r2SCAN+SOC predicts that the SrCa₂Zn₂Ga₂(112̄0) surface (space group R3̄m) (11.2 Å slab) has an electron work function of 3.37 eV.